According to r2SCAN+rVV10 with HSE06 band edges, Pnma CaZrO3(001) on P-62m SrP(10-10) has a valence band step from SrP to CaZrO$_3$ of -4.02 eV and a conduction band step from SrP to CaZrO$_3$ of 0.477 eV.
At the r2SCAN+rVV10 with HSE06 band edges level, a ScGe$_2$(010)/Bi$_2$TeO$_6$(010) Schottky contact (remark: this method failed a lab check: a barrier's change between two metals on one substrate) shows a Schottky barrier Φ$_n$ of 0.682 eV and a Schottky barrier Φ$_p$ of 2.28 eV.
At the HSE06 with spin–orbit coupling level, InAlAs (In content 75%)/InAs, coherently strained to (001)-oriented In$_{0.75}$Al$_{0.25}$As shows a conduction band step from In$_{0.75}$Al$_{0.25}$As to InAs of -0.336 eV, a valence band step from InAs to In$_{0.75}$Al$_{0.25}$As of -0.200 eV, a calculated band gap E$_g$ of In$_{0.75}$Al$_{0.25}$As of 0.851 eV and a calculated band gap E$_g$ of InAs of 0.316 eV.
At the r2SCAN+rVV10 level, a film of Pt(111) on Sr$_4$P$_2$O(101) (remark: this method failed a lab check: work of separation) shows an ideal work of separation (W$_{sep}$) of 2.29 J/m².
According to r2SCAN+rVV10, Fm-3m Pt(111) on P-3m1 Pd3P2S8(0001) has a shortest nearest-neighbor distance across the interface of 2.15 Å and an interface dipole potential of 0.0125 eV.
At the r2SCAN+rVV10 level, monolayer Mo$_{0.25}$W$_{0.75}$Se$_2$ stacked on monolayer WTe$_2$ shows a binding energy between the layers of 17.4 meV/Å^2, a van der Waals gap of 3.72 Å and an interface dipole energy of 0.0318 eV.
At the r2SCAN+rVV10 with HSE06 band edges level, a TiAl$_3$(112)/ZnSiN$_2$(010) Schottky contact (remark: this method failed a lab check: a barrier's change between two metals on one substrate) shows a Schottky barrier Φ$_n$ of 1.94 eV and a Schottky barrier Φ$_p$ of 2.94 eV.
At the r2SCAN+rVV10 level, a film of Ag$_2$F(10-10) on cubic GeTe(100) (remark: this method failed a lab check: work of separation) shows an ideal work of separation (W$_{sep}$) of 0.959 J/m².
According to r2SCAN+rVV10, a film of Hf$_3$Al$_3$C$_5$(0001) on TlBiTe$_2$(0001) has a shortest nearest-neighbor distance across the interface of 2.62 Å and an interface dipole potential of -0.577 eV.
At the r2SCAN+rVV10 with HSE06 band edges level, monolayer Mg(OH)$_2$ stacked on monolayer GaSe (remark: this method failed a lab check: barrier for holes) shows a valence band step from Mg(OH)$_2$ to GaSe of -0.659 eV.
According to r2SCAN, the (100) surface of NbMn2Ni9 [P4/mmm] has a surface energy of 2.49 J/m².
At the r2SCAN level, Ga$_2$GeO$_5$ [Pnnm, #58] shows a high-frequency dielectric constant ε$_∞$ (r2SCAN) of 3.28.
At the r2SCAN level, FeCo$_3$Al$_2$ [P-3m1, #164] shows a shear modulus μ of 117 GPa and a Young's modulus E of 292 GPa.
At the r2SCAN+rVV10 level, a film of ε-GaSe(0001) on ScAl$_3$N$_4$(010) [wurtzite (11-20)] shows an ideal work of separation (W$_{sep}$) of 0.341 J/m², a shortest nearest-neighbor distance across the interface of 2.99 Å and an interface dipole potential of 0.0378 eV.
According to r2SCAN+rVV10 with HSE06 band edges, Fm-3m TiN(100) on C2/m Y2Si2O7(010) (remark: this method failed a lab check: a barrier's change between two metals on one substrate) has a Schottky barrier Φ$_n$ of 2.46 eV and a Schottky barrier Φ$_p$ of 4.16 eV.
According to r2SCAN+rVV10, a film of rhombohedral InSe(0001) on MgO(100) has an ideal work of separation (W$_{sep}$) of 0.291 J/m², a shortest nearest-neighbor distance across the interface of 3.21 Å and an interface dipole potential of 0.286 eV.
At the r2SCAN+rVV10 level, Ti$_5$Te$_4$ [I4/m, #87] shows an adhesion energy per unit area on Zn(0001) calculated with r2SCAN+rVV10 of 0.69 J/m².
According to r2SCAN+rVV10, a film of rhombohedral InSe(0001) on HfS$_2$(0001) has an ideal work of separation (W$_{sep}$) of 0.217 J/m², a shortest nearest-neighbor distance across the interface of 3.50 Å and an interface dipole potential of -0.00691 eV.
According to r2SCAN+rVV10, a film of Sn(100) on FeAl$_3$Si$_2$(110), lattice match 3 has an ideal work of separation (W$_{sep}$) of 1.55 J/m², a shortest nearest-neighbor distance across the interface of 2.55 Å and a Φ(Sn) − Φ(FeAl$_3$Si$_2$) of -0.389 eV.
At the r2SCAN+rVV10 level, a film of monoclinic Al$_2$O$_3$(100) on tetragonal BaTiO$_3$(100) shows an ideal work of separation (W$_{sep}$) of 1.98 J/m², a shortest nearest-neighbor distance across the interface of 1.96 Å and an interface dipole potential of 0.575 eV.
At the r2SCAN+rVV10 with HSE06 band edges level, a MgTe(11-20)/Si(100) junction shows a valence band step from Si to MgTe of -1.41 eV and a conduction band step from Si to MgTe of 0.591 eV.
At the r2SCAN+rVV10 with HSE06 band edges level, a HfS$_3$(001)/Zr$_3$GeO$_8$(001) junction shows a valence band step from Zr$_3$GeO$_8$ to HfS$_3$ of 1.66 eV and a conduction band step from Zr$_3$GeO$_8$ to HfS$_3$ of -2.11 eV.
At the r2SCAN+rVV10 level, Au(001) deposited on C-terminated ζ-Fe2N-type W$_2$C(110) shows a separation work of 2.24 J/m², a W$_{adh}$ (upper limit 2 × metal surface energy) of 2.24 J/m², a contact angle of 52.4 ° and an interlayer distance at the interface of 2.02 Å.
At the r2SCAN+rVV10 level, a film of Ca$_3$SnO(110) on GaAs(110) shows an ideal work of separation (W$_{sep}$) of 1.03 J/m², a shortest nearest-neighbor distance across the interface of 2.78 Å and an interface dipole potential of -1.99 eV.
According to r2SCAN+rVV10 with HSE06 band edges, Ni(001) deposited on B-type pentoxide-type Nb$_2$O$_5$(100) has a Schottky barrier Φ$_n$ of 0.446 eV.
According to r2SCAN+rVV10, a film of Ta(100) on GeSe(100) (remark: this method failed a lab check: work of separation) has an ideal work of separation (W$_{sep}$) of 3.40 J/m².
At the r2SCAN+rVV10 with HSE06 band edges level, Pm-3m ZrRu(100) on P4/nmm WO3(001) (remark: this method failed a lab check: a barrier's change between two metals on one substrate) shows a Schottky barrier Φ$_n$ of -0.962 eV and a Schottky barrier Φ$_p$ of 2.63 eV.
According to r2SCAN+rVV10, a film of trigonal SiO$_2$(10-10) on Ar(110) has an ideal work of separation (W$_{sep}$) of 0.0755 J/m², a shortest nearest-neighbor distance across the interface of 3.13 Å and an interface dipole potential of 0.153 eV.
According to r2SCAN+rVV10, a film of Ni(110) on Tl(0001) has an ideal work of separation (W$_{sep}$) of 2.38 J/m², a shortest nearest-neighbor distance across the interface of 2.63 Å and a Φ(Ni) − Φ(Tl) of 0.645 eV.
At the r2SCAN level, ZnInAsTe [R3m] shows a r2SCAN work of adhesion to Ag(111) of 0.64 J/m² and a r2SCAN wetting ratio with Ag(111) of 0.35.
According to r2SCAN+rVV10, Im-3m Nb(110) on I4/mmm WSi2(110), fit 4 has an ideal work of separation (W$_{sep}$) of 4.81 J/m², a shortest nearest-neighbor distance across the interface of 2.65 Å and a Φ(Nb) − Φ(WSi$_2$) of 0.373 eV.
According to r2SCAN+rVV10, Pnma Co2Si(101) on Pnma Sr2Si(001) has a shortest nearest-neighbor distance across the interface of 2.20 Å and an interface dipole potential of 2.66 eV.